Calculated properties

According to r2SCAN meta-GGA, Y$_2$PdZn$_5$ (Cmcm) has an ω$_p$ of 3.81 eV, an RMS Fermi velocity of 4.93 ×10⁵ m/s, a figure of merit ρ$_{0λ}$ of 17.5 ×10⁻¹⁶ Ω m², a smallest principal plasma frequency of 2.58 eV, an ω$_p$,max of 4.91 eV and a ρ × λ (best axis) of 10.8 ×10⁻¹⁶ Ω m².
According to r2SCAN meta-GGA, ScRu$_2$Al$_{10}$ (Cmcm) has an ω$_p$ of 2.17 eV, an RMS Fermi velocity of 3.10 ×10⁵ m/s, a figure of merit ρ$_{0λ}$ of 35.5 ×10⁻¹⁶ Ω m², a smallest principal plasma frequency of 1.89 eV, an ω$_p$,max of 2.30 eV and a ρ × λ (best axis) of 31.3 ×10⁻¹⁶ Ω m².
According to r2SCAN meta-GGA, Hf3Si2 (P4/mbm) has an ω$_p$ of 3.55 eV, an RMS Fermi velocity of 3.65 ×10⁵ m/s, a figure of merit ρ$_{0λ}$ of 14.9 ×10⁻¹⁶ Ω m², a smallest principal plasma frequency of 3.28 eV, an ω$_p$,max of 4.04 eV and a ρ × λ (best axis) of 11.4 ×10⁻¹⁶ Ω m².
At the r2SCAN meta-GGA level, Co3Ga2Ge2 (Immm) shows an ω$_p$ of 4.81 eV, an RMS Fermi velocity of 5.48 ×10⁵ m/s, a figure of merit ρ$_{0λ}$ of 12.3 ×10⁻¹⁶ Ω m², a smallest principal plasma frequency of 3.20 eV, an ω$_p$,max of 5.55 eV and a ρ × λ (best axis) of 9.54 ×10⁻¹⁶ Ω m².
At the r2SCAN meta-GGA level, ScAgZnGa (F-43m) shows an ω$_p$ of 5.14 eV, an RMS Fermi velocity of 6.91 ×10⁵ m/s and a figure of merit ρ$_{0λ}$ of 13.2 ×10⁻¹⁶ Ω m².
At the r2SCAN meta-GGA level, Ba$_2$Ga$_5$Ge (Cmcm) shows an ω$_p$ of 2.42 eV, an RMS Fermi velocity of 4.34 ×10⁵ m/s, a figure of merit ρ$_{0λ}$ of 39.8 ×10⁻¹⁶ Ω m², a smallest principal plasma frequency of 2.12 eV, an ω$_p$,max of 2.91 eV and a ρ × λ (best axis) of 30.6 ×10⁻¹⁶ Ω m².
At the r2SCAN meta-GGA level, Ca2YIrO6 (P21/c) shows an ω$_p$ of 1.27 eV, an RMS Fermi velocity of 1.66 ×10⁵ m/s, a figure of merit ρ$_{0λ}$ of 54.5 ×10⁻¹⁶ Ω m², a smallest principal plasma frequency of 1.08 eV, an ω$_p$,max of 1.40 eV and a ρ × λ (best axis) of 45.6 ×10⁻¹⁶ Ω m².
At the r2SCAN meta-GGA level, Y$_2$ScAl$_2$ (Immm) shows an ω$_p$ of 2.32 eV, an RMS Fermi velocity of 3.16 ×10⁵ m/s, a figure of merit ρ$_{0λ}$ of 31.9 ×10⁻¹⁶ Ω m², a smallest principal plasma frequency of 1.78 eV, an ω$_p$,max of 2.96 eV and a ρ × λ (best axis) of 22.1 ×10⁻¹⁶ Ω m².
According to r2SCAN meta-GGA, Ba$_2$Pt$_4$AuIn$_3$ (P-4m2) has an ω$_p$ of 4.23 eV, an RMS Fermi velocity of 6.00 ×10⁵ m/s, a figure of merit ρ$_{0λ}$ of 17.5 ×10⁻¹⁶ Ω m², a smallest principal plasma frequency of 2.79 eV, an ω$_p$,max of 4.79 eV and a ρ × λ (best axis) of 13.9 ×10⁻¹⁶ Ω m².
At the r2SCAN+rVV10 level, Y$_6$CuBi$_2$ (P-62m) shows an ω$_p$ of 2.18 eV, an RMS Fermi velocity of 2.87 ×10⁵ m/s, a figure of merit ρ$_{0λ}$ of 32.2 ×10⁻¹⁶ Ω m², a smallest principal plasma frequency of 1.53 eV, an ω$_p$,max of 3.09 eV and a ρ × λ (best axis) of 16.2 ×10⁻¹⁶ Ω m².
According to r2SCAN meta-GGA, Ba$_3$AuGa (C2/m) has an ω$_p$ of 1.76 eV, an RMS Fermi velocity of 2.36 ×10⁵ m/s, a figure of merit ρ$_{0λ}$ of 41.0 ×10⁻¹⁶ Ω m², a smallest principal plasma frequency of 1.33 eV, an ω$_p$,max of 2.06 eV and a ρ × λ (best axis) of 29.7 ×10⁻¹⁶ Ω m².
According to r2SCAN meta-GGA, Zr$_2$NiRhCu$_2$In$_2$ (P-4m2) has an ω$_p$ of 3.41 eV, an RMS Fermi velocity of 3.44 ×10⁵ m/s, a figure of merit ρ$_{0λ}$ of 15.4 ×10⁻¹⁶ Ω m², a smallest principal plasma frequency of 3.36 eV, an ω$_p$,max of 3.52 eV and a ρ × λ (best axis) of 15.4 ×10⁻¹⁶ Ω m².
According to r2SCAN meta-GGA, Ti$_2$Cr (Cmcm) has an ω$_p$ of 1.65 eV, an RMS Fermi velocity of 1.55 ×10⁵ m/s, a figure of merit ρ$_{0λ}$ of 32.7 ×10⁻¹⁶ Ω m², a smallest principal plasma frequency of 1.29 eV, an ω$_p$,max of 1.94 eV and a ρ × λ (best axis) of 24.2 ×10⁻¹⁶ Ω m².
At the r2SCAN meta-GGA level, Sr$_8$Ca (I4/mmm) shows an ω$_p$ of 3.08 eV, an RMS Fermi velocity of 5.46 ×10⁵ m/s, a figure of merit ρ$_{0λ}$ of 29.3 ×10⁻¹⁶ Ω m², a smallest principal plasma frequency of 3.05 eV, an ω$_p$,max of 3.13 eV and a ρ × λ (best axis) of 28.4 ×10⁻¹⁶ Ω m².
According to r2SCAN meta-GGA, ScNiPdAu (I-4m2) has an ω$_p$ of 4.35 eV, an RMS Fermi velocity of 5.64 ×10⁵ m/s, a figure of merit ρ$_{0λ}$ of 15.5 ×10⁻¹⁶ Ω m², a smallest principal plasma frequency of 3.62 eV, an ω$_p$,max of 5.53 eV and a ρ × λ (best axis) of 9.85 ×10⁻¹⁶ Ω m².
According to r2SCAN+rVV10, Sn$_2$TaSe$_6$ (C2/m) has an ω$_p$ of 2.14 eV, an RMS Fermi velocity of 4.96 ×10⁵ m/s, a figure of merit ρ$_{0λ}$ of 54.5 ×10⁻¹⁶ Ω m², a smallest principal plasma frequency of 0.43 eV, an ω$_p$,max of 3.34 eV and a ρ × λ (best axis) of 22.3 ×10⁻¹⁶ Ω m².